Computed values

Within HSE06 ΔSCF on r2SCAN+rVV10 geometries, a V atom (in Cl2HOV; bonded to O and 2 Cl, and to O of the surface) of the adsorbed product of the step O-VCl3* + H2O → O-VCl2(OH)* + HCl (earlier: VCl4 binds at O-H and loses Cl as HCl) on α-cristobalite SiO2(101) with 4.9 single silanols per nm² (coverage 0.61 per nm²) (remark: its lab check passed, but had no case like this; its calibration, in a metal, may not carry over; the product may have lower forms; less sure, as electrons probably drifted into a level that the hole pulls down; about the mean of a spin-split line; less sure for a transition metal in a compound) is found to have a binding energy Eb of the vanadium 2p3/2 level with respect to the vacuum level of the surface without adsorbates (calibrated to one measured line) of 522.53 eV.